DFT results

Q: What does WC give for Ca4Cl5F3 (P-43m) (remark: doubtful: the cell and its end members may not have kept one structure)?
A: The energy of mixing from CaF2 and CaCl2 in the Fm-3m structure is 178.8 meV/atom.